First-principles data

formula & symmetry & system & method & S at carrier concentration 1e+18 cm⁻³ and T = 300 K [μV K⁻¹] & S at carrier concentration 1e+19 cm⁻³ and T = 300 K [μV K⁻¹] \\
\hline
ordered InAs0.5P0.5 & I-42d, tetragonal & mobile electrons & HSE06 + SOC & -148 & -45 \\